Computed values

When MgSc4Al5 (P4/mmm) (-1.5% biaxial strain in the (001) plane) is calculated with r2SCAN meta-GGA, the strain normal to the (001) plane is 2.600 %.

We ran GGA-PBEsol on anatase (titanium dioxide) (-3% biaxial strain in the (001) plane) and found that its strain normal to the (001) plane is 5.104 %.